Computed values

- NH2/H-terminated Si(100)-(2×1) (one of each per dimer, all NH2 on the same side of the dimer row), reaction N-H* + SiH(NMe2)3 → N-SiH(NMe2)2* + HNMe2 (first ligand exchange), 1.18 nm² cell: r2SCAN+rVV10 (remark: not checked against measurements) adsorption energy before reaction (negative if bound) -0.64 eV, reaction energy (from the separated reactants to the separated products) -0.44 eV, reaction energy (from the separated reactants to the separated products, at the best site found) -0.50 eV, reaction energy (from the separated reactants to the adsorbed products, before desorption) -0.75 eV, desorption energy of the gaseous product 0.31 eV
- hydroxylated α-quartz SiO2(0001) with 9.7 geminal silanols per nm², etch step (*O)SiF3 + HF(g) → *OH + SiF4(g) (HF breaking the last Si-O back bond; once the site has reacted with 1 HF), 1.44 nm² cell: r2SCAN+rVV10 (remark: not checked against measurements) adsorption energy before reaction (negative if bound) -0.56 eV, reaction energy (from the separated reactants to the separated products) -0.22 eV, reaction energy (from the separated reactants to the adsorbed products, before desorption) -0.59 eV, desorption energy of the gaseous product 0.37 eV